{"compound": "GaN (gallium(III) nitride)", "system": "complex formed by gallium-site silicon and interstitial hydrogen (Si_Ga–H_i), net spin 1 μB at charge +1 and 0 μB at charge 0", "method": "DD-r2SCAN + one-dimensional multiphonon theory with HSE06 coupling", "remark": "one charge is never the lowest (negative U); the pair isn't bound at some charges; such values missed their lab check badly, and real capture can be far faster", "electron capture cross-section σ_n at 300 K via direct multiphonon emission, defect charge q = +1 before capture [cm²]": 1.6e-14}
{"compound": "ordered Hf0.5Zr0.5O2", "space_group": "No. 7", "system": "hafnium-site tantalum (Ta_Hf), net spin 0 μB at charge -3 and 1 μB at charge -4", "method": "HSE06 + one-dimensional multiphonon theory", "remark": "the repulsion is overstated; such values missed their lab check badly, and real capture can be far faster", "electron capture cross-section σ_n at 300 K via direct multiphonon emission, defect charge q = -3 before capture [cm²]": 1.6e-22, "electron capture cross-section σ_n at 450 K via direct multiphonon emission, defect charge q = -3 before capture [cm²]": 5e-21, "electron trapping coefficient at 300 K via direct multiphonon emission, trap charge state -3 prior to capture [cm³/s]": 1.4e-15, "apparent activation energy for thermally activated electron capture, from σ_n(T) near 300 K, capture at charge -3 [eV]": 0.25}
{"compound": "Si (silicon)", "system": "complex formed by substitutional germanium and interstitial silicon (Ge_Si–Si_i), net spin 0 μB at charge +2 and 1 μB at charge +1", "method": "r2SCAN + one-dimensional multiphonon theory with HSE06 coupling", "remark": "one charge is never the lowest (negative U); from an extrapolated curve; near or past the s-wave limit, so it only shows fast capture; such values missed their lab check badly, and real capture can be far faster", "electron capture cross-section σ_n at 300 K via direct multiphonon emission, defect charge q = +2 before capture [cm²]": 1.8e-13}
{"compound": "InGaZnO4 (IGZO)", "space_group": "No. 10", "system": "complex formed by antisite gallium on the zinc sublattice and a zinc-site vacancy (Ga_Zn–V_Zn), with its cations ordered, net spin 1 μB at charge 0 and 0 μB at charge -1", "method": "DD-r2SCAN + one-dimensional multiphonon theory with HSE06 coupling", "remark": "one charge is never the lowest (negative U); such values missed their lab check badly, and real capture can be far faster", "electron capture cross-section σ_n at 300 K via direct multiphonon emission, defect charge q = 0 before capture [cm²]": 3.5e-19}
{"compound": "wurtzite AlN", "space_group": "P63mc", "system": "B on Al's site next to interstitial H, net spin 0 μB at charge +1 and 1 μB at charge 0", "method": "DD-r2SCAN + one-dimensional multiphonon theory with HSE06 coupling", "remark": "one charge is never the lowest (negative U); other routes probably dominate; such values missed their lab check badly, and real capture can be far faster", "electron capture cross-section σ_n at 300 K via direct multiphonon emission, defect charge q = +1 before capture [cm²]": 3.5e-17}
{"compound": "baddeleyite-type hafnia", "system": "complex formed by hafnium-site barium and interstitial hydrogen (Ba_Hf–H_i), net spin 0 μB at charge +1 and 1 μB at charge 0", "method": "HSE06 + one-dimensional multiphonon theory", "remark": "one charge is never the lowest (negative U); the host also self-traps holes; from an extrapolated curve; such values missed their lab check badly, and real capture can be far faster", "direct MPE hole capture cross section at 300 K (initial charge 0) [cm²]": 3.4e-18, "direct MPE hole capture cross section at 150 K (initial charge 0) [cm²]": 1.9e-19, "direct MPE hole capture cross section at 450 K (initial charge 0) [cm²]": 1.4e-17, "C_p (300 K, direct multiphonon capture, defect charge q = 0 before capture) [cm³/s]": 2.3e-11, "thermal activation energy of σ_p near 300 K, hole capture by the defect in charge state 0 [eV]": 0.10}
{"compound": "4H-silicon carbide", "space_group": "No. 186", "system": "complex formed by silicon-site phosphorus and a silicon-site vacancy (P_Si–V_Si), on the hexagonal site of Si and the quasi-cubic site of Si, net spin 3 μB at charge 0 and 2 μB at charge -1, in a metastable form at charge -1", "method": "HISS + one-dimensional multiphonon theory with HSE06 coupling", "remark": "the spin is unsure; from an extrapolated curve; other routes probably dominate; such values missed their lab check badly, and real capture can be far faster", "direct MPE hole capture cross section at 300 K (initial charge -1) [cm²]": 3.4e-24}
{"compound": "monoclinic zirconium dioxide", "space_group": "No. 14", "system": "zirconium-site cadmium (Cd_Zr), net spin 1 μB at charge -1 and 0 μB at charge -2", "method": "HISS + one-dimensional multiphonon theory with HSE06 coupling", "remark": "one charge is never the lowest (negative U); the host also self-traps holes; from an extrapolated curve; near or past the s-wave limit, so it only shows fast capture; such values missed their lab check badly, and real capture can be far faster", "direct MPE hole capture cross section at 300 K (initial charge -2) [cm²]": 5e-14}
{"compound": "corundum (aluminum oxide)", "system": "aluminum-site gold (Au_Al), net spin 0 μB at charge +2 and 1 μB at charge +1", "method": "HSE06 + one-dimensional multiphonon theory", "remark": "such values missed their lab check badly, and real capture can be far faster", "direct MPE hole capture cross section at 300 K (initial charge +1) [cm²]": 2.4e-21, "direct MPE hole capture cross section at 150 K (initial charge +1) [cm²]": 2.9e-22, "direct MPE hole capture cross section at 450 K (initial charge +1) [cm²]": 7e-21, "C_p (300 K, direct multiphonon capture, defect charge q = +1 before capture) [cm³/s]": 1.9e-14, "thermal activation energy of σ_p near 300 K, hole capture by the defect in charge state +1 [eV]": 0.07}
{"compound": "rutile germania", "system": "germanium-site silver (Ag_Ge), net spin 1 μB at charge 0 and 2 μB at charge -1", "method": "DD-r2SCAN + one-dimensional multiphonon theory with HSE06 coupling", "remark": "from an extrapolated curve; other routes probably dominate; depends on where the coupling is taken; such values missed their lab check badly, and real capture can be far faster", "direct MPE hole capture cross section at 300 K (initial charge -1) [cm²]": 6.2e-20}
{"compound": "β-silicon nitride", "space_group": "No. 176", "system": "complex formed by silicon-site phosphorus and silicon-site phosphorus (P_Si–P_Si), net spin 0 μB at charge 0 and 1 μB at charge -1", "method": "HISS + one-dimensional multiphonon theory with HSE06 coupling", "remark": "it has rearranged away from the named sites; one charge is never the lowest (negative U); from an extrapolated curve; such values missed their lab check badly, and real capture can be far faster", "electron capture cross-section σ_n at 300 K via direct multiphonon emission, defect charge q = 0 before capture [cm²]": 2.9e-16}
{"compound": "rutile stannic oxide", "space_group": "No. 136", "system": "oxygen-site nitrogen (N_O), net spin 2 μB at charge +1 and 1 μB at charge 0", "method": "HISS + one-dimensional multiphonon theory with HSE06 coupling", "remark": "one charge is never the lowest (negative U); other routes probably dominate; such values missed their lab check badly, and real capture can be far faster", "electron capture cross-section σ_n at 300 K via direct multiphonon emission, defect charge q = +1 before capture [cm²]": 1.3e-18, "direct MPE hole capture cross section at 300 K (initial charge 0) [cm²]": 1.3e-17}
{"compound": "rutile (titania)", "system": "titanium-site gold (Au_Ti), net spin 0 μB at charge +1 and 1 μB at charge 0", "method": "HISS + one-dimensional multiphonon theory with HSE06 coupling", "remark": "one charge is never the lowest (negative U); depends on the cell's size; a lower state was found; from an extrapolated curve; other routes probably dominate; such values missed their lab check badly, and real capture can be far faster", "electron capture cross-section σ_n at 300 K via direct multiphonon emission, defect charge q = +1 before capture [cm²]": 4.1e-16}
{"compound": "cubic Y2O3", "space_group": "Ia-3", "system": "Bi on Y's site, on the Y site with 6 O neighbours at a mean 2.28 Å, net spin 0 μB at charge +2 and 1 μB at charge +1", "method": "DD-r2SCAN + one-dimensional multiphonon theory with HSE06 coupling", "remark": "one charge is never the lowest (negative U); the host also self-traps holes; such values missed their lab check badly, and real capture can be far faster", "direct MPE hole capture cross section at 300 K (initial charge +1) [cm²]": 2.7e-23}
{"compound": "beta-gallium(III) oxide", "system": "complex formed by oxygen-site sulfur and an oxygen-site vacancy (S_O–V_O), on the O site with 3 Ga neighbours at a mean 1.91 Å and the O site with 3 Ga neighbours at a mean 1.87 Å, net spin 1 μB at charge +1 and 0 μB at charge 0, in a metastable form at charge +1", "method": "HSE06 + one-dimensional multiphonon theory", "remark": "one charge is never the lowest (negative U); from an extrapolated curve; other routes probably dominate; such values missed their lab check badly, and real capture can be far faster", "electron capture cross-section σ_n at 300 K via direct multiphonon emission, defect charge q = +1 before capture [cm²]": 5.1e-15, "electron capture cross-section σ_n at 150 K via direct multiphonon emission, defect charge q = +1 before capture [cm²]": 1.9e-15, "electron capture cross-section σ_n at 450 K via direct multiphonon emission, defect charge q = +1 before capture [cm²]": 1.1e-14, "electron trapping coefficient at 300 K via direct multiphonon emission, trap charge state +1 prior to capture [cm³/s]": 1.2e-07, "apparent activation energy for thermally activated electron capture, from σ_n(T) near 300 K, capture at charge +1 [eV]": 0.05}
{"compound": "zinc-blende InP", "space_group": "F-43m", "system": "Na on In's site, net spin 1 μB at charge -1 and 0 μB at charge -2", "method": "HSE06 + one-dimensional multiphonon theory", "remark": "from an extrapolated curve; near or past the s-wave limit, so it only shows fast capture; such values missed their lab check badly, and real capture can be far faster", "direct MPE hole capture cross section at 300 K (initial charge -2) [cm²]": 1.6e-13, "direct MPE hole capture cross section at 150 K (initial charge -2) [cm²]": 7.4e-14, "direct MPE hole capture cross section at 450 K (initial charge -2) [cm²]": 1.9e-13, "C_p (300 K, direct multiphonon capture, defect charge q = -2 before capture) [cm³/s]": 2.2e-06, "thermal activation energy of σ_p near 300 K, hole capture by the defect in charge state -2 [eV]": 0.02}